amorphous In-Ga-Zn oxide (In:Ga:Zn = 4:2:3), H atom (neighbours Zn at 1.68 Å (which has 3 O), Zn at 1.70 Å (3 O); nearest O at 2.69 and 2.73 Å) at an O vacancy holding one H (charge 0; as H on metal; the missing O was bonded to 1 In, 1 Ga and 2 Zn; nearest metals Zn at 1.8 Å, Ga at 1.9 Å, Zn at 2.1 Å, In at 2.6 Å and Zn at 3.3 Å)
functional: LAK on r²SCAN geometries
remark: not checked against measurements; a learned potential made the glass; it may ionize in a larger cell; this form is never the stable one in HSE06
isotropic part of the ¹H hyperfine tensor: 100 MHz
principal ¹H hyperfine coupling constant of least magnitude: 97.0 MHz
middle eigenvalue of the ¹H hyperfine matrix (ordered by magnitude): 98.0 MHz
principal hyperfine parameter A$_{ii}$ of ¹H (largest in magnitude): 104 MHz

amorphous Ga-Zn mixed oxide with a molar Ga-to-Zn ratio of 1:5, H atom (neighbours Zn at 1.65 Å (which has 2 O), Zn at 1.79 Å (3 O); nearest O at 2.67 and 2.68 Å) at an O vacancy holding one H (charge 0; as H on metal; the missing O was bonded to 1 Ga and 3 Zn; nearest metals Zn at 1.6 Å, Ga at 1.9 Å, Zn at 2.3 Å, Zn at 2.3 Å and Ga at 3.2 Å)
functional: r2SCAN
remark: not checked against measurements; a learned potential made the glass; it may ionize in a larger cell; this form is never the stable one in HSE06
isotropic part of the ¹H hyperfine tensor: 210 MHz
principal ¹H hyperfine coupling constant of least magnitude: 205 MHz
middle eigenvalue of the ¹H hyperfine matrix (ordered by magnitude): 207 MHz
principal hyperfine parameter A$_{ii}$ of ¹H (largest in magnitude): 216 MHz

amorphous In-Ga-Zn oxide (In:Ga:Zn = 1:2:1), H atom (neighbours Ga at 1.58 Å (which has 3 O); nearest O at 2.45 and 2.64 Å) at an O vacancy with one H 2.0 Å away (charge 0; as H on metal; the missing O was bonded to 2 Ga and 1 Zn; the metals nearest to the vacant site are Ga at 1.6 Å, Zn at 2.1 Å, Ga at 2.3 Å, Ga at 3.1 Å and Zn at 3.1 Å)
functional: HSE06 on r²SCAN geometries
remark: not checked against measurements; a learned potential made the glass; this form is never the stable one in HSE06
isotropic part of the ¹H hyperfine tensor: 31.4 MHz
principal ¹H hyperfine coupling constant of least magnitude: 27.9 MHz
middle eigenvalue of the ¹H hyperfine matrix (ordered by magnitude): 29.2 MHz
principal hyperfine parameter A$_{ii}$ of ¹H (largest in magnitude): 37.0 MHz

amorphous In-Ga-Zn oxide (In:Ga:Zn = 3:1:1), H atom (neighbours Ga at 1.58 Å (which has 3 O), In at 2.23 Å (4 O); nearest O at 2.29 and 2.47 Å) at an O vacancy with one H 3.0 Å away (charge 0; as H on metal; the missing O was bonded to 2 In, 1 Ga and 1 Zn; the metals nearest to the vacant site are In at 2.0 Å, In at 2.1 Å, In at 2.5 Å, Zn at 2.6 Å and Ga at 3.2 Å)
functional: LAK on r²SCAN geometries
remark: not checked against measurements; a learned potential made the glass; this form is never the stable one in HSE06
isotropic part of the ¹H hyperfine tensor: 45.3 MHz
principal ¹H hyperfine coupling constant of least magnitude: 43.6 MHz
middle eigenvalue of the ¹H hyperfine matrix (ordered by magnitude): 45.2 MHz
principal hyperfine parameter A$_{ii}$ of ¹H (largest in magnitude): 47.2 MHz

a-InGaZnO$_4$ at a low density of 5.24 g/cm³, H atom (neighbours Zn at 1.68 Å (which has 3 O), Zn at 1.68 Å (3 O); nearest O at 2.87 and 2.94 Å) at an O vacancy holding one H (charge 0; as H on metal; the missing O was bonded to 1 In and 2 Zn; nearest metals Zn at 1.6 Å, Zn at 2.0 Å, In at 2.1 Å, Zn at 3.8 Å and In at 4.0 Å)
functional: r2SCAN
remark: not checked against measurements; a learned potential made the glass; it may ionize in a larger cell; this form is never the stable one in HSE06
isotropic part of the ¹H hyperfine tensor: 105 MHz
principal ¹H hyperfine coupling constant of least magnitude: 100 MHz
middle eigenvalue of the ¹H hyperfine matrix (ordered by magnitude): 101 MHz
principal hyperfine parameter A$_{ii}$ of ¹H (largest in magnitude): 114 MHz

amorphous In-Ga mixed oxide with a molar In-to-Ga ratio of 1:1, H atom (neighbours Ga at 1.63 Å (which has 3 O), In at 1.99 Å (4 O); nearest O at 2.45 and 2.65 Å) at an O vacancy holding one H (charge 0; as H on metal; the missing O was bonded to 1 In and 2 Ga; nearest metals In at 2.1 Å, Ga at 2.1 Å, Ga at 2.2 Å, Ga at 3.1 Å and In at 3.4 Å)
functional: r2SCAN
remark: not checked against measurements; a learned potential made the glass; this form is never the stable one in HSE06
isotropic part of the ¹H hyperfine tensor: 24.7 MHz
principal ¹H hyperfine coupling constant of least magnitude: 22.3 MHz
middle eigenvalue of the ¹H hyperfine matrix (ordered by magnitude): 22.9 MHz
principal hyperfine parameter A$_{ii}$ of ¹H (largest in magnitude): 28.9 MHz

amorphous Ga-Zn oxide (Ga:Zn = 5:1), H atom (neighbours Zn at 1.74 Å (which has 4 O), Ga at 2.03 Å (3 O); nearest O at 2.48 and 2.61 Å; H at 1.82 Å) with the most spin in its sphere at an O vacancy holding two H (charge +1; as two H on metals; the missing O was bonded to 2 Ga and 1 Zn; nearest metals Ga at 1.8 Å, Ga at 2.2 Å, Zn at 2.3 Å, Ga at 2.9 Å and Ga at 3.2 Å)
functional: LAK on r²SCAN geometries
remark: a learned potential made the glass; the structure isn't a minimum in HSE06; this form is never the stable one in HSE06
isotropic part of the ¹H hyperfine tensor: 955 MHz
principal ¹H hyperfine coupling constant of least magnitude: 951 MHz
middle eigenvalue of the ¹H hyperfine matrix (ordered by magnitude): 956 MHz
principal hyperfine parameter A$_{ii}$ of ¹H (largest in magnitude): 958 MHz